First-principles data

Calculations on CsRb$_{3}$WSeO$_{6}$ [P3, #143] with LAK (remark: doubtful: it includes the strain energy of another functional's geometry) yield an alloy formation enthalpy from the P3 parent compounds Cs$_{4}$WSeO$_{6}$ and Rb$_{4}$WSeO$_{6}$ of 11.02 meV atom⁻¹.